Compound	Case	Functional	Remark	⁹¹Zr Fermi contact term A_iso [MHz]
monoclinic ZrO₂	Cl_O–Sc_Zr complex, charge -1, spin 1/2, on the O site with 3 Zr at a mean 2.09 Å, about C1 symmetry, nucleus: Zr with 6 O at 2.11 to 2.28 Å and 1 Cl at 2.44 Å, with the most spin	DD-PBE0 on HSE06 geometries	hardly checked against measurements for such a metal; much of the isotropic part may be the PAW potential's error; the isotropic part is numerically unsure by about 3 MHz; the orbital term is left out, and may be large; the isotropic part lacks core polarization	66.1